DFT results

Sc2ON (space group P63/mmc) by r²SCAN -> density 4.39 g/cc, formation energy ΔE_cp relative to the most competing phases 91 meV per atom, cohesive energy per atom 6.60 eV atom⁻¹, DOS at the Fermi level 0.33 per eV per atom
Ti₄ZnAl₁₁ intermetallic (space group P4mm) by r²SCAN -> density 3.71 g/cc, formation energy ΔE_cp relative to the most competing phases 15 meV per atom, cohesive energy per atom 4.15 eV atom⁻¹, DOS at the Fermi level 0.30 per eV per atom
ordered Ba₀.₅Sr₀.₅Rh₂As₂ (space group Cmmm) by r²SCAN -> density 7.50 g/cc, formation energy ΔE_cp relative to the most competing phases 7 meV per atom, cohesive energy per atom 4.61 eV atom⁻¹, DOS at the Fermi level 0.65 per eV per atom
Ta₄₉As₆Se₁₇ (space group Pm) by r²SCAN+rVV10 -> density 13.39 g/cc, formation energy ΔE_cp relative to the most competing phases 38 meV per atom, cohesive energy per atom 7.05 eV atom⁻¹, DOS at the Fermi level 0.39 per eV per atom
potassium protactinium scandium phosphide KPa₂ScP₄ (space group R3̄m) by r²SCAN -> density 5.82 g/cc, formation energy ΔE_cp relative to the most competing phases 40 meV per atom, DOS at the Fermi level 0.54 per eV per atom
Co₃Sn₄ intermetallic (space group C2/m) by r²SCAN -> density 8.61 g/cc, formation energy ΔE_cp relative to the most competing phases 73 meV per atom, cohesive energy per atom 3.78 eV atom⁻¹, DOS at the Fermi level 0.48 per eV per atom
Ti3O3N2 (space group Cmcm) by r²SCAN -> density 3.99 g/cc, formation energy ΔE_cp relative to the most competing phases 14 meV per atom, cohesive energy per atom 6.62 eV atom⁻¹
cesium scandium sulfide Cs₃Sc₆S₁₀ (space group Pm) by r²SCAN+rVV10 -> density 3.46 g/cc, formation energy ΔE_cp relative to the most competing phases 56 meV per atom, cohesive energy per atom 5.13 eV atom⁻¹, DOS at the Fermi level 0.19 per eV per atom